DFT results

crystal  symmetry  system  theory  electron work function [eV]
tetragonal TiAu₃Zn₂  No. 123  (1 1 0) face, 4.3 Å thick layer  r2SCAN  4.3
Ti3PdAl2  Cmmm  (100) surface, 7.6 Å film  HLE17  4.3
orthorhombic MnFe₂Co  No. 25  (1 1 0) face, 10.2 Å thick layer  HSE06  4.0
Y3PdZn3Ge2  P-62m  (10-10) surface, 5.9 Å film  r2SCAN  3.1
YScIr  Pnma  (001) surface, 17.1 Å film  r2SCAN  3.0
orthorhombic V₁₁Fe  No. 71  (0 0 1) face, 12.4 Å thick layer  PBEsol  4.9
TaNb2  I4/mmm  (001) surface, 9.8 Å film  MS-PBEl  3.5
cubic Sr₂P  No. 227  (0 0 1) face, 12.5 Å thick layer  MS-PBEl  2.6